DFT results

When the (100) surface of Rb2GeClBr3 in Immm (10.3 Å film) is calculated with r2SCAN, the specific surface energy is 0.14 J m⁻².

When manganese diantimonide (111) in Pa-3, #205 (7.5 Å slab) is calculated with PBEsol, the specific surface energy is 0.76 J m⁻².

We ran PET-OMat-S (machine-learned potential) on Ce₂N₂Se (10-11) in P-3m1, #164 (12.1 Å slab) and found that its specific surface energy is 1.07 J m⁻².

We ran HSE06 on MgScZn₃ (001) in Cmcm, #63 (4.3 Å slab) (remark: doubtful: it includes the strain energy of another functional's geometry) and found that its specific surface energy is 1.16 J m⁻².

When CoInSc₂ (110) in P4/mmm, #123 (4.5 Å slab) is calculated with PBEsol, the specific surface energy is 1.29 J m⁻².

We ran r2SCAN on Ag₂CdSSe₃Si (010) in Cm, #8 (12.2 Å slab) and found that its specific surface energy is 0.41 J m⁻².

When Fe₃Mn₂Pd (010) in C2/m, #12 (3.5 Å slab) is calculated with PBEsol, the specific surface energy is 2.72 J m⁻².

When CuS₃SrY (010) in P2₁/m, #11 (3.9 Å slab) is calculated with HSE06, the specific surface energy is 0.62 J m⁻².

We ran HSE06 on the (11-20) surface of KYO2 in P63/mmc (5.1 Å film) and found that its specific surface energy is 1.18 J m⁻².

We ran PBEsol on Mo₂NiRu₃ (11-20) in P-6m2, #187 (4.1 Å slab) and found that its specific surface energy is 2.90 J m⁻².

When AlCoNb (010) in Pnma, #62 (3.9 Å slab) is calculated with PET-OMat-S (machine-learned potential), the specific surface energy is 1.98 J m⁻².

When La₂Pd₂RhSn₃Y (010) in Amm2, #38 (13.1 Å slab) is calculated with BEEF-vdW (remark: doubtful: it includes the strain energy of another functional's geometry), the specific surface energy is 1.07 J m⁻².

When SnTe₃ (100) in P4/nmm, #129 (8.8 Å slab) is calculated with LDA, the specific surface energy is 0.38 J m⁻².

We ran MACE-MPA-0 (machine-learned potential) on 1T-Li₂NiO₂ (0001) (9.9 Å slab) and found that its specific surface energy is 0.54 J m⁻².

We ran r2SCAN+SOC on the (110) surface of ScTe in P4/nmm (14.1 Å film) (remark: doubtful: it includes the strain energy of another functional's geometry) and found that its specific surface energy is 0.39 J m⁻².

When AsLaORh (100) in P4/nmm, #129 (4.1 Å slab) is calculated with AM05 (remark: doubtful: it includes the strain energy of another functional's geometry), the specific surface energy is 1.09 J m⁻².

When the (010) surface of Rb2CaZn2S4 in C2/m (5.9 Å film) is calculated with r2SCAN, the specific surface energy is 0.66 J m⁻².

We ran PBEsol on Ag₂Ba₂CaS₄ (010) in C2/m, #12 (8.1 Å slab) and found that its specific surface energy is 0.88 J m⁻².

When AlHfNiPd (10-10) in P6₃mc, #186 (10.8 Å slab) is calculated with r2SCAN, the specific surface energy is 2.42 J m⁻².

When cobalt phosphosulfide (010) in Pmn2₁, #31 (17.5 Å slab) is calculated with PBEsol, the specific surface energy is 1.74 J m⁻².

When Mo₃Nb₅ (110) in P4/mmm, #123 (6.8 Å slab) is calculated with r2SCAN+D3(BJ)-ATM (remark: doubtful: it includes the strain energy of another functional's geometry), the specific surface energy is 2.93 J m⁻².

When BiTi₂ (100) in I4/mmm, #139 (4.1 Å slab) is calculated with HISS (remark: doubtful: it includes the strain energy of another functional's geometry), the specific surface energy is 1.36 J m⁻².

When BaS₃Sc₂ (11-20) in P-3m1, #164 (7.6 Å slab) is calculated with r2SCAN, the specific surface energy is 0.82 J m⁻².

When scrutinyite-type tin dioxide (110) (3.7 Å slab) is calculated with rigid-ion Morse (force field), the specific surface energy is 1.88 J m⁻².